Calculated properties

Zr4CoN5 [I4/m], magnetic moments reversed on every other (101) plane | HISS | electronic density of states near the Fermi level (within about 0.4 eV) 0.170 states/eV per atom | maximum spin magnetic moment on a single atom 2.072 μB
MoFeO4Cl [P4/nmm] | sX-LDA | calculated electronic band gap 3.81 eV
AlZn2Hf5 [I4/mmm] | PBEsol | atomic volume 18.5 Å³/atom
AlInS3 [R3c], +1% (0001) biaxial strain | PBEsol | atomic volume 19.5 Å³/atom
PbB2O4 [Cccm] | PBEsol | extinction coefficient k at 193 nm 1.177
MnGeF6 [P-1] | PBEsol+U | CBM effective mass 0.62 m_0
WHf2 [C2/m] | PET-OMat-S (machine-learned potential) | isotropic shear modulus μ (Hill approximation) 53.49 GPa | aggregate Young's modulus Y (VRH) 140.8 GPa | polycrystalline Poisson's ratio ν (Hill average) 0.316 | polycrystalline P-wave velocity 3.639 km s⁻¹ | polycrystalline transverse sound velocity 1.887 km s⁻¹ | θ_D^el 232.0 K
CuPdCo4 [P-6] | HSE06 | calculated electronic band gap 0.00 eV
TlBaO6I [P312] | rSCAN | atomic volume 16.6 Å³/atom
Pt6TiHg [P4/mmm] | PET-OMat-S (machine-learned potential) | isotropic shear modulus μ (Hill approximation) 61.75 GPa | aggregate Young's modulus Y (VRH) 167.8 GPa | elastic tensor component C11 263.4 GPa | elastic tensor component C12 171.3 GPa | elastic tensor component C13 165.9 GPa | elastic tensor component C33 248.6 GPa
CaF2 [Fm-3m], -0.5% uniaxial strain along [111] | WC | reciprocal of the direction-averaged inverse hole effective mass 1.964 m_0
ZrNi4Sb [F-43m], +2.4% biaxial strain in the (001) plane, other dimensions held | PBEsol | magnetic moment 0.16 μB per atom
Ru3Ti [Imm2] | TPSS | electronic density of states near the Fermi level (within about 0.2 eV) 0.973 states/eV per atom | average band velocity magnitude at E_F 3.669 10⁵ m/s
CrPt7 [Fm-3m] | LAK (remark: doubtful: it includes the strain energy of another functional's geometry) | E_f 0.09 eV per atom
AgBaPO4 [P-42_1m] | HSE06 | atomic volume 19.0 Å³/atom
Cu3Ni2 [Immm] | HISS (remark: doubtful: the cell isn't fully relaxed) | atomic volume 12.1 Å³/atom